Simulation summary

Q: What does r²SCAN+rVV10 give for P-3m1 ZrTe2(0001) on Ia-3 Mg3P2(110)?
A: The d_min (film–substrate) is 2.77 Å and the interfacial dipole energy is 0.358 eV.

Q: What does r²SCAN+rVV10 give for Fm-3m PaAs(100) on I41/a BaMoO4(001)?
A: The d_min (film–substrate) is 2.17 Å and the interfacial dipole energy is 0.209 eV.